SnPtSe4 (space group P-3m1), Bi substituting for Sn, 1 in 4
functional: rVV10
a: 3.918 Å
c-axis lattice parameter: 10.97 Å
average distance from the impurity site to the 6 nearest atoms: 2.904 Å
ΔV_atom/V_atom: 0.450 %

SrLi4P2 (space group R-3m, No. 166), (10-10) face, 6.1 Å thick film
functional: DFT (PBEsol)
⟨d_NN⟩: 2.461 Å
z_max − z_min of the slab's atomic positions: 6.375 Å
closest atom–atom distance: 2.254 Å